DFT results

La2Ru2I (P63/mmc) / DFT-PBEsol / total magnetic moment per atom 0.00 μB/atom
zircon-type ScPO4 (I41/amd) / r2SCAN+rVV10 / total magnetic moment per atom 0.00 μB/atom
CaIn<sub>2</sub> (P6<sub>3</sub>/mmc, #194) / DFT-r2SCAN / total magnetic moment per atom 0.00 μB/atom
SnTaS<sub>2</sub> (P6<sub>3</sub>/mmc, #194) / DFT-PBEsol / total magnetic moment per atom 0.00 μB/atom
BiSbS<sub>3</sub> (P2<sub>1</sub>/m, #11) / DFT-PBEsol / total magnetic moment per atom 0.00 μB/atom
CdS (P6<sub>3</sub>/mmc, #194) / HSE06+D3 / total magnetic moment per atom 0.00 μB/atom
Mg<sub>7</sub>H<sub>12</sub>F<sub>2</sub> (Cm, #8) / DFT-HSE06 / total magnetic moment per atom 0.00 μB/atom
AuVO3 (C2/m) / r2SCAN+rVV10 / total magnetic moment per atom 0.00 μB/atom
CsCuCd<sub>3</sub>Te<sub>4</sub> (Cm, #8) / r2SCAN+rVV10 / total magnetic moment per atom 0.00 μB/atom
Sr<sub>3</sub>Rh<sub>2</sub>Ge<sub>2</sub> (I4/mmm, #139) / DFT-r2SCAN / total magnetic moment per atom 0.10 μB/atom
CsSnSe<sub>3</sub> (P-1, #2) / r2SCAN+rVV10 / total magnetic moment per atom 0.00 μB/atom
NaLiCu2Te2 (P21/m) / DFT-HSE06 / total magnetic moment per atom 0.00 μB/atom
CsCl-type CaTl / DFT-PBEsol / total magnetic moment per atom 0.00 μB/atom
VMoPt (P4/mmm, #123) / DFT-r2SCAN / total magnetic moment per atom 0.51 μB/atom
CsK<sub>3</sub>Au<sub>3</sub> (P6<sub>3</sub>/m, #176) / DFT-r2SCAN / total magnetic moment per atom 0.00 μB/atom
Pt<sub>2</sub>AlSbO<sub>8</sub> (Imm2, #44) / DFT-r2SCAN / total magnetic moment per atom 0.00 μB/atom
MgAl (P4/nmm, #129) / DFT-PBEsol / total magnetic moment per atom 0.00 μB/atom
SrAl<sub>2</sub>P<sub>2</sub> (P6<sub>3</sub>/mmc, #194) / r2SCAN+rVV10 / total magnetic moment per atom 0.00 μB/atom
Mg<sub>3</sub>Rh<sub>3</sub>Pb (R-3m, #166) / DFT-r2SCAN / total magnetic moment per atom 0.00 μB/atom
Li<sub>7</sub>Zn<sub>5</sub>Ge<sub>3</sub> (P3m1, #156) / DFT-r2SCAN / total magnetic moment per atom 0.00 μB/atom
CaTa<sub>2</sub>O<sub>6</sub> (P-31m, #162) / PBE0 / total magnetic moment per atom 0.00 μB/atom
Tc<sub>6</sub>RuRh (P-6m2, #187) / DFT-r2SCAN / total magnetic moment per atom 0.00 μB/atom
TiSi<sub>17</sub>N<sub>24</sub> (Pm, #6) / DFT-r2SCAN / total magnetic moment per atom 0.00 μB/atom
TiB<sub>2</sub>O<sub>5</sub> (C2, #5) / r2SCAN+rVV10 / total magnetic moment per atom 0.00 μB/atom